HSE06 on r2SCAN+rVV10 geometries run on monoclinic (P21/c) ZrO2 with Gd on 18.8% of the cation sites and compensating vacancies on 4.69% of the O sites, stress-free, one quasi-random Zr26Gd6O61 cell (remark: not checked against measurements; the polar phase is strongly distorted; a more distorted form of the stress-free polar phase is lower; 4f levels left out) finished: shift of the highest occupied level from its position in the polar Pca2_1 phase, using anion alignment = -0.09 eV, conduction band edge relative to that of the polar Pca21 phase, with levels aligned at the anions = 0.07 eV
HSE06 on r2SCAN+rVV10 geometries run on centrosymmetric orthorhombic (Pbcn) Hf₀.₅Zr₀.₅O₂ with Ge dopants on 18.8% of the metal sites, stress-free, one quasi-random Hf13Zr13Ge6O64 cell (remark: not checked against measurements; the polar phase is strongly distorted) finished: shift of the highest occupied level from its position in the polar Pca2_1 phase, using anion alignment = -0.06 eV, conduction band edge relative to that of the polar Pca21 phase, with levels aligned at the anions = 0.33 eV
HSE06 on r2SCAN+rVV10 geometries run on P21/c HfO₂ co-doped with 3.12% Al and 3.12% Gd on the cation sublattice, charge-compensated by vacancies on 1.56% of O sites, stress-free, one quasi-random Hf30AlGdO63 cell (remark: not checked against measurements; 4f levels left out) finished: shift of the highest occupied level from its position in the polar Pca2_1 phase, using anion alignment = -0.02 eV, conduction band edge relative to that of the polar Pca21 phase, with levels aligned at the anions = 0.18 eV
HSE06 on r2SCAN+rVV10 geometries run on tetragonal ZrO₂:La,Ta (P42/nmc, 3.12% La and 3.12% Ta relative to all cations), stress-free, one quasi-random Zr30LaTaO64 cell (remark: not checked against measurements) finished: shift of the highest occupied level from its position in the polar Pca2_1 phase, using anion alignment = -0.14 eV, conduction band edge relative to that of the polar Pca21 phase, with levels aligned at the anions = 0.15 eV
HSE06 on r2SCAN+rVV10 geometries run on tetragonal (P42/nmc) Hf0.5Zr0.5O2 with Ge on 3.12% of the cation sites, stress-free, one quasi-random Zr16Hf15GeO64 cell (remark: not checked against measurements) finished: shift of the highest occupied level from its position in the polar Pca2_1 phase, using anion alignment = -0.13 eV, conduction band edge relative to that of the polar Pca21 phase, with levels aligned at the anions = 0.26 eV
HSE06 on r2SCAN+rVV10 geometries run on Lu,Nb:HfO₂, orthorhombic Pbcn, 3.12% Lu + 3.12% Nb on cation sites, stress-free, one quasi-random Hf30LuNbO64 cell (remark: not checked against measurements) finished: shift of the highest occupied level from its position in the polar Pca2_1 phase, using anion alignment = -0.37 eV, conduction band edge relative to that of the polar Pca21 phase, with levels aligned at the anions = 0.21 eV
HSE06 on r2SCAN+rVV10 geometries run on t-HfO₂:Sc (P42/nmc) with 6.25% Sc on the cation sublattice and 1.56% charge-compensating V_O on the O sublattice, stress-free, one quasi-random Hf30Sc2O63 cell (remark: not checked against measurements) finished: shift of the highest occupied level from its position in the polar Pca2_1 phase, using anion alignment = -0.11 eV, conduction band edge relative to that of the polar Pca21 phase, with levels aligned at the anions = 0.64 eV
HSE06 on r2SCAN+rVV10 geometries run on antipolar orthorhombic (Pbca) Hf0.5Zr0.5O2 with Ce on 3.12% of the cation sites, stress-free, one quasi-random Zr16Hf15CeO64 cell (remark: not checked against measurements) finished: shift of the highest occupied level from its position in the polar Pca2_1 phase, using anion alignment = -0.12 eV, conduction band edge relative to that of the polar Pca21 phase, with levels aligned at the anions = -0.01 eV
HSE06 on r2SCAN+rVV10 geometries run on m-phase Hf₀.₅Zr₀.₅O₂ (P21/c) containing lanthanum at 12.5% and niobium at 12.5% of all cations, stress-free, one quasi-random Hf12Zr12La4Nb4O64 cell (remark: not checked against measurements) finished: shift of the highest occupied level from its position in the polar Pca2_1 phase, using anion alignment = 0.05 eV, conduction band edge relative to that of the polar Pca21 phase, with levels aligned at the anions = -0.10 eV
HSE06 on r2SCAN+rVV10 geometries run on centrosymmetric orthorhombic (Pbcn) Hf₀.₅Zr₀.₅O₂ with Ti dopants on 6.25% of the metal sites, stress-free, one quasi-random Hf15Zr15Ti2O64 cell (remark: not checked against measurements) finished: shift of the highest occupied level from its position in the polar Pca2_1 phase, using anion alignment = -0.40 eV, conduction band edge relative to that of the polar Pca21 phase, with levels aligned at the anions = 0.20 eV
HSE06 on r2SCAN+rVV10 geometries run on non-polar orthorhombic (Pbcn) HfO2 with Y on 3.12% of the cation sites and F on 1.56% of the anion sites, stress-free, one quasi-random Hf31YO63F cell (remark: not checked against measurements) finished: shift of the highest occupied level from its position in the polar Pca2_1 phase, using anion alignment = -0.38 eV, conduction band edge relative to that of the polar Pca21 phase, with levels aligned at the anions = 0.05 eV
HSE06 on r2SCAN+rVV10 geometries run on tetragonal (P42/nmc) ZrO2 with La on 6.25% of the cation sites, Ge on 3.12% of the cation sites and compensating vacancies on 1.56% of the O sites, stress-free, one quasi-random Zr29La2GeO63 cell (remark: not checked against measurements) finished: shift of the highest occupied level from its position in the polar Pca2_1 phase, using anion alignment = -0.13 eV, conduction band edge relative to that of the polar Pca21 phase, with levels aligned at the anions = 0.08 eV
HSE06 on r2SCAN+rVV10 geometries run on monoclinic (P21/c) ZrO2 with Y on 6.25% of the cation sites, Si on 3.12% of the cation sites and compensating vacancies on 1.56% of the O sites, stress-free, one quasi-random Zr29Y2SiO63 cell (remark: not checked against measurements) finished: shift of the highest occupied level from its position in the polar Pca2_1 phase, using anion alignment = 0.01 eV, conduction band edge relative to that of the polar Pca21 phase, with levels aligned at the anions = 0.09 eV
HSE06 on r2SCAN+rVV10 geometries run on antipolar Pbca polymorph of ZrO₂ co-substituted with yttrium (6.25% of metal sites) and gallium (6.25% of metal sites) and compensated by oxygen vacancies (3.12% of oxygen sites), stress-free, one quasi-random Zr28Y2Ga2O62 cell (remark: not checked against measurements) finished: shift of the highest occupied level from its position in the polar Pca2_1 phase, using anion alignment = 0.03 eV, conduction band edge relative to that of the polar Pca21 phase, with levels aligned at the anions = 0.10 eV
HSE06 on r2SCAN+rVV10 geometries run on Ba-doped m-HfO₂ (P21/c), 3.12 cat% Ba, with 1.56% compensating O vacancies, stress-free, one quasi-random Hf31BaO63 cell (remark: not checked against measurements) finished: shift of the highest occupied level from its position in the polar Pca2_1 phase, using anion alignment = 0.02 eV, conduction band edge relative to that of the polar Pca21 phase, with levels aligned at the anions = 0.10 eV
HSE06 on r2SCAN+rVV10 geometries run on Nd-doped antipolar orthorhombic Pbca ZrO₂ with 12.5% Nd on the cation sites and 3.12% charge-compensating O vacancies on the O sites, stress-free, one quasi-random Zr28Nd4O62 cell (remark: not checked against measurements; the polar phase is strongly distorted; 4f levels left out) finished: shift of the highest occupied level from its position in the polar Pca2_1 phase, using anion alignment = -0.08 eV, conduction band edge relative to that of the polar Pca21 phase, with levels aligned at the anions = -0.07 eV
HSE06 on r2SCAN+rVV10 geometries run on antipolar orthorhombic (Pbca) ZrO2 with Mn on 6.25% of the cation sites and compensating vacancies on 3.12% of the O sites, stress-free, one quasi-random Zr30Mn2O62 cell (remark: not checked against measurements) finished: shift of the highest occupied level from its position in the polar Pca2_1 phase, using anion alignment = -0.20 eV, conduction band edge relative to that of the polar Pca21 phase, with levels aligned at the anions = -0.06 eV
HSE06 on r2SCAN+rVV10 geometries run on antipolar orthorhombic (Pbca) Hf0.5Zr0.5O2 with Ba on 9.38% of the cation sites and compensating vacancies on 4.69% of the O sites, stress-free, one quasi-random Zr15Hf14Ba3O61 cell (remark: not checked against measurements; a more distorted form of the stress-free polar phase is lower) finished: shift of the highest occupied level from its position in the polar Pca2_1 phase, using anion alignment = -0.03 eV, conduction band edge relative to that of the polar Pca21 phase, with levels aligned at the anions = 0.06 eV
HSE06 on r2SCAN+rVV10 geometries run on tetragonal (P42/nmc) ZrO2 with B on 12.5% of the cation sites and compensating vacancies on 3.12% of the O sites, stress-free, one quasi-random Zr28B4O62 cell (remark: not checked against measurements; the polar phase is strongly distorted; the tetragonal cell is distorted, and is tetragonal only on average) finished: shift of the highest occupied level from its position in the polar Pca2_1 phase, using anion alignment = -0.01 eV, conduction band edge relative to that of the polar Pca21 phase, with levels aligned at the anions = -0.05 eV
HSE06 on r2SCAN+rVV10 geometries run on monoclinic (P21/c) Hf0.5Zr0.5O2 with Nd on 12.5% of the cation sites and compensating vacancies on 3.12% of the O sites, stress-free, one quasi-random Hf14Zr14Nd4O62 cell (remark: not checked against measurements; 4f levels left out) finished: shift of the highest occupied level from its position in the polar Pca2_1 phase, using anion alignment = 0.00 eV, conduction band edge relative to that of the polar Pca21 phase, with levels aligned at the anions = -0.04 eV
HSE06 on r2SCAN+rVV10 geometries run on antipolar orthorhombic (Pbca) HfO2 with Y on 12.5% of the cation sites and compensating vacancies on 3.12% of the O sites, stress-free, one quasi-random Hf28Y4O62 cell (remark: not checked against measurements) finished: shift of the highest occupied level from its position in the polar Pca2_1 phase, using anion alignment = -0.07 eV, conduction band edge relative to that of the polar Pca21 phase, with levels aligned at the anions = -0.02 eV
HSE06 on r2SCAN+rVV10 geometries run on m-phase HfO₂ (P21/c) containing gadolinium at 6.25% and niobium at 6.25% of all cations, stress-free, one quasi-random Hf28Gd2Nb2O64 cell (remark: not checked against measurements; 4f levels left out) finished: shift of the highest occupied level from its position in the polar Pca2_1 phase, using anion alignment = 0.01 eV, conduction band edge relative to that of the polar Pca21 phase, with levels aligned at the anions = -0.08 eV
HSE06 on r2SCAN+rVV10 geometries run on tetragonal ZrO₂:Lu,Ta (P42/nmc, 6.25% Lu and 6.25% Ta relative to all cations), stress-free, one quasi-random Zr28Lu2Ta2O64 cell (remark: not checked against measurements) finished: shift of the highest occupied level from its position in the polar Pca2_1 phase, using anion alignment = -0.12 eV, conduction band edge relative to that of the polar Pca21 phase, with levels aligned at the anions = 0.08 eV
HSE06 on r2SCAN+rVV10 geometries run on tetragonal ZrO₂ in P42/nmc with Gd at 6.25% and Ga at 6.25% of the cation sites and O vacancies at 3.12% of the O sites for charge neutrality, stress-free, one quasi-random Zr28Gd2Ga2O62 cell (remark: not checked against measurements; 4f levels left out) finished: shift of the highest occupied level from its position in the polar Pca2_1 phase, using anion alignment = -0.10 eV, conduction band edge relative to that of the polar Pca21 phase, with levels aligned at the anions = 0.30 eV
HSE06 on r2SCAN+rVV10 geometries run on tetragonal HfO₂ in P42/nmc with Al at 3.12% and Sc at 3.12% of the cation sites and O vacancies at 1.56% of the O sites for charge neutrality, stress-free, one quasi-random Hf30AlScO63 cell (remark: not checked against measurements; the tetragonal cell is distorted, and is tetragonal only on average) finished: shift of the highest occupied level from its position in the polar Pca2_1 phase, using anion alignment = -0.05 eV, conduction band edge relative to that of the polar Pca21 phase, with levels aligned at the anions = 0.55 eV
HSE06 on r2SCAN+rVV10 geometries run on Pbcn HfO₂ with 12.5% Ta on the cation sublattice and 3.12% of the cation sites left vacant for charge compensation, stress-free, one quasi-random Hf27Ta4O64 cell (remark: not checked against measurements) finished: shift of the highest occupied level from its position in the polar Pca2_1 phase, using anion alignment = -0.24 eV, conduction band edge relative to that of the polar Pca21 phase, with levels aligned at the anions = 0.32 eV
HSE06 on r2SCAN+rVV10 geometries run on antipolar o-phase (Pbca) of ZrO₂ in which N replaces 6.25% of the host anions and charge-balancing vacancies take up 3.12% of the O sublattice, stress-free, Zr32O58N4 cell (remark: not checked against measurements; the polar phase is strongly distorted; a more distorted form of the stress-free polar phase is lower) finished: shift of the highest occupied level from its position in the polar Pca2_1 phase, using anion alignment = -0.25 eV, conduction band edge relative to that of the polar Pca21 phase, with levels aligned at the anions = -0.22 eV
HSE06 on r2SCAN+rVV10 geometries run on Pb-doped antipolar orthorhombic Pbca Hf₀.₅Zr₀.₅O₂ with 9.38% Pb on the cation sites and 4.69% charge-compensating O vacancies on the O sites, stress-free, one quasi-random Zr15Hf14Pb3O61 cell (remark: not checked against measurements) finished: shift of the highest occupied level from its position in the polar Pca2_1 phase, using anion alignment = 0.06 eV, conduction band edge relative to that of the polar Pca21 phase, with levels aligned at the anions = 0.04 eV
HSE06 on r2SCAN+rVV10 geometries run on m-phase HfO₂ (P21/c) containing gadolinium at 12.5% and niobium at 12.5% of all cations, stress-free, one quasi-random Hf24Gd4Nb4O64 cell (remark: not checked against measurements; 4f levels left out) finished: shift of the highest occupied level from its position in the polar Pca2_1 phase, using anion alignment = -0.01 eV, conduction band edge relative to that of the polar Pca21 phase, with levels aligned at the anions = -0.19 eV
HSE06 on r2SCAN+rVV10 geometries run on Mg-doped antipolar orthorhombic Pbca HfO₂ with 6.25% Mg on the cation sites and 3.12% charge-compensating O vacancies on the O sites, stress-free, one quasi-random Hf30Mg2O62 cell (remark: not checked against measurements) finished: shift of the highest occupied level from its position in the polar Pca2_1 phase, using anion alignment = -0.10 eV, conduction band edge relative to that of the polar Pca21 phase, with levels aligned at the anions = 0.09 eV
HSE06 on r2SCAN+rVV10 geometries run on monoclinic (P21/c) HfO2 with Y on 18.8% of the cation sites and compensating vacancies on 4.69% of the O sites, stress-free, one quasi-random Hf26Y6O61 cell (remark: not checked against measurements; the polar phase is strongly distorted) finished: shift of the highest occupied level from its position in the polar Pca2_1 phase, using anion alignment = -0.05 eV, conduction band edge relative to that of the polar Pca21 phase, with levels aligned at the anions = -0.20 eV
HSE06 on r2SCAN+rVV10 geometries run on tetragonal (P42/nmc) ZrO2 with Fe on 12.5% of the cation sites and compensating vacancies on 3.12% of the O sites, stress-free, one quasi-random Zr28Fe4O62 cell (remark: not checked against measurements; the tetragonal cell is distorted, and is tetragonal only on average) finished: shift of the highest occupied level from its position in the polar Pca2_1 phase, using anion alignment = 0.00 eV, conduction band edge relative to that of the polar Pca21 phase, with levels aligned at the anions = 0.06 eV